Computed values

At the HSE06 hybrid DFT level, Zn incorporated on the B sublattice in Al7BN8 (space group Cm) (ordered alloy) (remark: a further charge may be stable; not checked against measurements) shows a highest thermodynamically stable charge state of 0.00 e and a lowest stable charge state q of -1 e. According to r²SCAN+rVV10//rev-vdW-DF2, CH3CH2CH2C adsorbed on Al/Ir-terminated IrAl(110) (remark: the same calculation in rev-vdW-DF2 missed its lab check) has a formation energy relative to CH₄(g) and H₂(g) of 3.03 eV. At the r²SCAN + T-matrix and Boltzmann transport level, Ti substituting for Al (Ti_Al) in zinc-blende aluminum arsenide (charge state +1, free-carrier scattering neglected, defect concentration 1 × 10²⁰ cm⁻³) (remark: this method missed its lab check on dopants that give free carriers; the defect's scattering is probably a little low) shows a κ_L at 200 K of 62.0 W/(m·K), a κ_L at 400 K of 35.8 W/(m·K) and a κ_L at 600 K of 25.5 W/(m·K). According to r²SCAN+rVV10, (2,4-dimethylpentadienyl)(ethylcyclopentadienyl)ruthenium adsorbed on Ru(0001), with a full layer of H in fcc hollows (molecular adsorption, coverage 0.99 nm⁻²) has a shortest nonbonded H···Ru distance between adsorbate H and surface Ru of 2.92 Å and a largest Δd(Ru-C) on adsorption of -0.025 Å. According to ωB97M-V//ωB97X-D3(BJ), the gas-phase dissociation Si(NMe2)2(OiPr)⁻ → Si(NMe2)(OiPr) + NMe2⁻ (remark: not checked against measurements) has a dissociation energy at 0 K of 2.55 eV. At the DFT-LDA level, wurtzite ZnO with Li on 25% of the cation sites and B on 25% of the cation sites (stress-free, one quasi-random Zn24Li12B12O48 cell) (remark: not checked against measurements) shows a static dielectric tensor component ε_11 = ε_22 at constant strain (3 ∥ c) of 8.35 and an ε_zz (static, z ∥ c) at constant strain of 10.85. According to RPBE, Al-substituting Co at the [001] symmetric tilt Σ5 (310) grain boundary in CsCl-type NiAl (one segregated atom for every 0.78 nm² of boundary) (remark: not checked against measurements) has a Rice-Wang change in work of separation per solute atom, solute at its most stable site on either fracture surface (negative if embrittling) of 0.31 eV. At the scalar-relativistic MP2 level, a pair of neutral Ti and Ba atoms in vacuum (lowest state found, referenced to the free atoms) (remark: not checked against measurements; less sure, as one determinant describes the pair poorly) shows an E_int at R = 1.4 Å of 36.10 eV, an E_int at R = 1.5 Å of 24.25 eV, an E_int at R = 1.6 Å of 16.09 eV, an E_int at R = 2.2 Å of 1.839 eV, an E_int at R = 2.4 Å of 1.329 eV and an E_int at R = 2.6 Å of 1.182 eV. According to rev-vdW-DF2, H₂ on the Al-terminated (110) surface of Al₃Ta has a H–H bond length in the adsorbate of 0.75 Å. According to LAK on r²SCAN geometries, an O atom (bonded to 3 Ga; 2.88 Å from the defect) at an O vacancy holding one H (charge +1; as H on metal; the missing O was bonded to 3 Ga; nearest metals Ga at 1.8 Å, Ga at 2.0 Å, Ga at 2.3 Å, Ga at 3.3 Å and Zn at 3.4 Å) in a-GaZnO (Ga:Zn = 2:1) (remark: such values missed their lab check; a learned potential made the glass) has a ¹⁷O C_Q of 5.91 MHz. At the ωB97M-V//r²SCAN+rVV10 level, MoO2Cl2 adsorbed on a full inhibitor layer of dichlorodimethylsilane (bound by SiMe2Cl2 + H* → SiC2H6Cl* + HCl; 2.8 per nm²) on amorphous SiO₂ with 4.1×10¹⁴ OH/cm² (supercell area of 1.45 nm²) (remark: not checked against measurements; one patch of a glass that a learned potential made; the slab has a lower form) shows an E_ads of the molecule (negative = bound) of -0.47 eV. At the r²SCAN+SOC level, Rh1 Sc1 Si2 (space group Pnma) (DFT-r2SCAN optimised structure, b_0 < a_0 < c_0) shows a ρ₀λ product along a (constant mean free path approximation) of 40.1 ×10⁻¹⁶ Ω m², a product of bulk resistivity and electron mean free path for current along b, with constant mean free path of 23.2 ×10⁻¹⁶ Ω m², a (ρ₀λ)_c, constant mean free path of 130 ×10⁻¹⁶ Ω m² and a ρλ product (constant mean free path, from the direction-averaged conductivity) of 39.7 ×10⁻¹⁶ Ω m².